First-principles data

1. bare Cu(100), surface Cu atom (bonded to 8 Cu, and to C and Al of the adsorbate; 0.2 Å above the adsorbate-free surface's top heavy atom) beside the adsorbed product of the step AlMe3 → AlMe2* + Me*, coverage 0.99 per nm²: r²SCAN ΔSCF on r²SCAN+rVV10 geometries (remark: its lab check passed, but had no case like this; the product may have lower forms) E_B(Cu 2p3/2) (E_F = 0, calibrated to one experimental line) 932.69 eV, E_B(Cu 2p3/2) − E_B(substrate Cu 2p3/2) -0.12 eV, initial-state part of BE(Cu 2p3/2) − BE(substrate Cu 2p3/2) -0.23 eV, final-state contribution to the Cu 2p3/2 core-level shift relative to the substrate peak 0.11 eV